Calculated properties

Crystal  Space group  Case  Theory  Remark  Result
2H-WSe₂:O (P63/mmc, [O] = 3.2×10²⁰ cm⁻³, 1% of Se sites)  -  bulk layered crystal, periodic array of neutral dopants, at the undoped r2SCAN+rVV10 lattice, no spin-orbit coupling  LAK on r2SCAN+rVV10 geometries  not checked against measurements  root-mean-square matrix element for electron scattering by dopants, multiplied by the cell volume, at wavevector transfer 0.76 Å⁻¹ and 0.01 eV from the band edge 9 eV Å³
Co  Fm3̄m  S trapped at a vacancy, ferromagnetic, S next to 12 Co  RPBE  not checked against measurements; it has a very soft mode at the vacancy, so its vibrations are rough  E_bind(S_i–vacancy) incl. ZPE (attraction positive) 2.71 eV
amorphous mixed oxide of indium, gallium and zinc in the atomic proportions 4:1:1  -  O atom (neighbours In at 2.10 Å (which has 6 O), In at 2.22 Å (6 O), In at 2.24 Å (6 O), In at 2.30 Å (5 O); 2.74 Å from the defect) at an O vacancy holding one H (charge -1; as H on metal; the missing O was bonded to 4 In; nearest metals In at 1.9 Å, In at 1.9 Å, In at 2.2 Å, In at 2.7 Å and In at 3.9 Å)  LAK ΔSCF on r2SCAN geometries  not checked against measurements; a learned potential made the glass; it may ionize in a larger cell; metals trap two of the electrons, and in HSE06 such forms are almost never as stable as charge +1; without the cell's charged background, about 0.2 eV higher per unit of positive charge  O 1s chemical shift in binding energy, referenced to the average of all O sites in the defect-free film -0.27 eV
CdTe  -  Cd vacancy neighboring an interstitial H atom (V_Cd–Hᵢ), charge -1, C3v symmetry, local vibrational mode: the highest of 2, mainly a stretch of Te-H  r2SCAN  -  kinetic energy distribution (KED) fraction for the H atom in the defect 0.99; angle between ⟨111⟩ and the displacement of the defect H atom 0 deg
A-La₂O₃  -  Hf at the La position neighboring the La vacancy (Hf_La–V_La), charge -1, spin 1/2, about C1 symmetry, nucleus: La with 7 O at 2.36 to 2.86 Å, 2.86 Å from the atom with the most spin  HSE06  this charge is never the stable one; not fully relaxed  Voronoi atomic spin population ρ -0.010 electrons; PAW-sphere p spin population of the atom -0.001 electrons; integrated d spin density inside the atomic PAW sphere -0.005 electrons; f-projected spin magnetization within the atom's PAW sphere -0.001 electrons
H₃O⁺-assisted hydrolysis of In(OH)₂(H₂O)–AsH₂ (a cluster mimicking InAs) at the In–As bond in water  -  1 further explicit water, etchant at 1 mol/L, hydrolysis  ωB97M-V/C-PCM//B3LYP-D4  this method missed its lab check; in ωB97M-V/SMD it lies below a neighboring minimum, so is no barrier from that side; includes the metal's uptake of water; the metal may hold too few waters; with so few waters the separated reactants lie too high, so the etchant seems too reactive  Gibbs free energy of TS2 (In–As bond cleavage) relative to the separated reactants at 25 °C 2.0 kJ/mol
fluorinated m-ZrO₂ (001) bearing 7.5 bridge-bonded F per nm²  -  recoil ejection of ZrF2 from the surface, kick along the outward normal to the group ZrF2 as a whole with ligands that it shared with its neighbours, which has 4 Zr-O and 2 F-Zr bonds to the surface and whose Zr lies 1.14 Å below the highest atom, 1.07 nm² cell at 0 K  r2SCAN  -  average Bader charge on the bonded Zr neighbours prior to recoil 2.69 e
H solute diffusion in the bcc W lattice  -  -  RPBE  the same calculation in r2SCAN missed its lab check  energy penalty for substitutional occupancy by H relative to its most stable state there 2.00 eV; E(H_i) − E(most stable H state there) 0.00 eV
reaction AlH3(N(CH3)3)* → AlH3* + N(CH3)3* on Rh(111) precovered with 1.3 hfac per nm²  -  1.57 nm² cell, hfac: hexafluoroacetylacetonate  rev-vdW-DF2  this method missed its lab check on clean surfaces' barriers; it may split as it lands; only an estimate, as no saddle converged  forward activation barrier from the adsorbed reactant 2.70 eV
CHCCC adsorbed on the Al/Ru termination of RuAl(110)  -  -  rev-vdW-DF2  -  d(C_ads–Ru_surf), shortest 1.97 angstrom; d(C_ads–Al_surf), shortest 2.11 angstrom; max. C-C bond length (adsorbate) 1.40 angstrom; length of the C–H bond in the adsorbed state 1.11 angstrom
MgZnO₂:W (space group Pmc2₁) with W substituting 6.25% of Mg, [W_Mg] = 1.3×10²¹ cm⁻³  -  ordered alloy, periodic array of neutral dopants, at the undoped r2SCAN lattice, site symmetry m, no spin-orbit coupling  LAK on r2SCAN geometries  not checked against measurements; another form is close in energy, and other methods may prefer it  total moment μ_tot per dopant 2 μB; local spin moment m_W 1.52 μB; mag. moment on the atoms bonded to W 0.22 μB
wurtzite AlN  P63mc  S on N's site next to a vacancy of N, charge -1, spin 1/2, about C1 symmetry, nucleus: Al with 3 N at 1.93 to 1.95 Å, 2.91 Å from the atom with the most spin  HSE06  -  aluminum-27 nuclear quadrupole coupling eQV_zz/h -5.56 MHz; asymmetry parameter of the electric-field-gradient (EFG) tensor 0.64; Voronoi atomic spin population ρ 0.147 electrons; s contribution to the site's PAW-sphere spin magnetisation 0.021 electrons; PAW-sphere p spin population of the atom 0.028 electrons; integrated d spin density inside the atomic PAW sphere 0.006 electrons
substitutional Hf on the Si site near the Si(001) surface covered with HfO₂  -  1.3 Å into the Si from interface 2, the lower (001) face of Si against HfO2, at a site bonded to 4 Si  HISS  one site in one model; includes a wider rearrangement of the stack  effective correlation energy U_eff at charge state -1 -0.10 eV
3C-SiC  -  Ag at the Si position (Ag_Si), in its lowest form at each charge  HSE06  not checked against measurements  shift of the defect formation energy on -1.5% hydrostatic volume change, q = +1, Fermi level pinned at the valence band maximum 176 meV; shift of the defect formation energy on +1.5% hydrostatic volume change, q = +1, Fermi level pinned at the valence band maximum -172 meV; ΔEf at -2% biaxial strain in the (001) plane, lowest-energy defect orientation, q = +1, EF = E_VBM 318 meV; ΔEf at +2% biaxial strain in the (001) plane, lowest-energy defect orientation, q = +1, EF = E_VBM -230 meV; formation enthalpy change of the defect in charge state +1 with uniaxial loading along [110] to -1% strain, preferred orientation, Fermi energy at the valence-band edge 111 meV; formation enthalpy change of the defect in charge state +1 with uniaxial loading along [110] to +1% strain, preferred orientation, Fermi energy at the valence-band edge -68 meV
HfZrO4  Pc  vacancy of O next to interstitial H, on the O site with 1 Hf + 2 Zr neighbours at a mean 2.11 Å, net spin 1 μB at charge -2 and 0 μB at charge -3  DD-r2SCAN + one-dimensional multiphonon theory with HSE06 coupling  such values missed their lab check badly, and real capture can be far faster  direct non-radiative multiphonon capture cross-section for electrons at 300 K, defect initially in charge state -2 6.1e-19 cm²
corundum (Al₂O₃)  -  C at the O position neighboring Zn at the Al position (C_O–Zn_Al), charge -1, spin 1, about C1 symmetry, nucleus: O with 4 Al at 1.84 to 1.97 Å, 2.71 Å from the atom with the most spin  HSE06  -  PAW-sphere p spin population of the atom 0.028 electrons